Crystal & Space group & Case & Method & Result \\
\hline
Sn3Si2 & Imm2 & -0.5% uniaxial strain along [010] & r²SCAN & lattice constant a 4.303 Å; lattice constant b 4.306 Å; lattice constant c 30.83 Å; density 4.795 g/cm³; mean distance to the nearest neighbour 2.602 Å; shortest distance from Si to its first shell of neighbours 2.477 Å \\
MoSi2-type Au$_2$Al & - & +1% biaxial strain in the (001) plane & WC & density of states within about 0.2 eV of the Fermi level 0.249 states/eV per atom; mean Fermi velocity 11.39 10⁵ m/s \\
CrMoRu & Imma, #74 & - & r²SCAN & mean distance from Mo to its 6 nearest neighbours 2.463 Å \\
Nb10SnPb & C2/m & - & mTASK & density of states within about 0.4 eV of the Fermi level 0.707 states/eV per atom \\